| crystal | symmetry | case | functional | result |
|---|---|---|---|---|
| copper selenophosphate (Cu3PSe4) | #215 | Sb on the Se site, 1 in 16 | HSE06 | density of states N(E) averaged over approximately EF ± 0.4 eV 0.184 states/eV per atom |
| Ba2As(110) slab | #225 | 10.9 Å film | r2SCAN | E_vac − EF 2.38 eV |
| ordered Mg0.4Zn0.6Se0.4Te0.6 | #8 | In on the Zn site (site 1 of 3), 1 in 9 | r2SCAN+D3(BJ)-ATM | substitution energy 1.34 eV |
| Bi5SbTe8S | Cm | - | r2SCAN+D4 | directionally averaged hole effective mass (harmonic mean) 0.396 m_e |